{"formula": "IrRh2Al8", "sg": "P1, triclinic", "case": "neutral Rh antisite on the Al site (site 2 of 8), 33-atom cell", "xc": "r²SCAN", "density of states within about 0.4 eV of the Fermi level [states/eV per atom]": 0.296}
{"formula": "YZnGa5", "sg": "P4/mmm, tetragonal", "xc": "r²SCAN", "density of states within about 0.4 eV of the Fermi level [states/eV per atom]": 0.325}
{"formula": "BaCa2Mg9", "sg": "C2/m, monoclinic", "xc": "HSE", "density of states within about 0.4 eV of the Fermi level [states/eV per atom]": 0.521}
{"formula": "Ca2Pt2GaSn3", "sg": "Cm", "xc": "optB88-vdW", "density of states within about 0.4 eV of the Fermi level [states/eV per atom]": 0.349}
{"formula": "Ca2Zn3Ga4Si", "sg": "C222, orthorhombic", "xc": "r²SCAN+SOC", "density of states within about 0.4 eV of the Fermi level [states/eV per atom]": 0.232}
{"formula": "As8Se3", "sg": "R-3m, rhombohedral", "case": "S replacing Se (6-fold site), 1 in 12", "xc": "MS-B86bl", "density of states within about 0.4 eV of the Fermi level [states/eV per atom]": 0.105}
{"formula": "Sc4RuCu2Zn", "sg": "R-3m", "xc": "r²SCAN+rVV10", "density of states within about 0.4 eV of the Fermi level [states/eV per atom]": 0.625}
{"formula": "TiPtS4", "sg": "P-3m1, trigonal", "case": "Cl replacing S (next to 3 Ti), 1 in 16", "xc": "rev-vdW-DF2", "density of states within about 0.4 eV of the Fermi level [states/eV per atom]": 0.342}